formula	system	theory	remark	EB(S 2p3/2) (adsorbate-free surface E_vac = 0, calibrated to one experimental line) [eV]
bare Si(100), with buckled dimers (p(2×2))	S atom (in F3S; bonded to 3 F, and to Si of the surface) of reacted SF6 (split into F3S (on Si) and 3 × F (on Si)), coverage 0.85 per nm²	HSE06 ΔSCF on r²SCAN+rVV10 geometries	its lab check passed, but had no case like this; other products may be lower; less sure, as electrons probably drifted into a level that the hole pulls down	171.77